Computed values

formula & space group & system & theory & vacuum work function [eV] \\
\hline
YTh4CoPd14 intermetallic & C2/m & (001) slab & r2SCAN & 4.07 \\
ScHf2Ni9 & R-3m & (10-11) surface, no spin & PBEsol & 4.01 \\
NaCdBi intermetallic & Pnma & (013) slab & r2SCAN+rVV10 & 3.91 \\
lutetium nickel hydride (LuNi3H) & Pm-3m & (111) slab, spin polarization neglected & r2SCAN & 4.06 \\
iron silicide (Fe9Si) & I41/a & (110) slab & r2SCAN & 4.02 \\
TcRu3 intermetallic & Pmmn & (201) slab & r2SCAN & 4.65 \\
RuCuZn2 intermetallic & I4/mmm & (100) slab & r2SCAN & 4.48 \\
lanthanum manganese silicide (LaMn2Si2) & I4/mmm & (103) slab & r2SCAN & 3.55 \\
DyPtAu & Cmcm & (001) surface & r2SCAN & 4.24 \\
MnP-type PtGe & Pnma & (210) surface & r2SCAN & 5.00 \\
NdCoSi & I41md & (110) surface & r2SCAN & 3.58 \\
Mn2NbAl intermetallic & Fm-3m & (331) slab & r2SCAN & 3.87 \\